{"formula": "aqueous cleavage of the Si-O bond of Si(OSi(OH)3)F2-OSi(OH)3 (a cluster model of SiO2) by acid hydrolysis with H3O⁺", "case": "3 additional explicit water molecules, 1 M etchant, associative mechanism", "xc": "ωB97M-V/C-PCM//B3LYP-D4", "remark": "this method missed its lab check; probably too high, as the hydronium must stay beside the bond", "Gibbs energy ΔG at 25 °C of the third intermediate (an adduct) referenced to infinitely separated reactants [kJ mol⁻¹]": 75.2, "G_rel of the 4th TS (Si–O bond-breaking step, 25 °C, separated reactants as reference) [kJ mol⁻¹]": 76.2, "ΔG of the product complex vs. separated reactants (25 °C) [kJ mol⁻¹]": 59.0}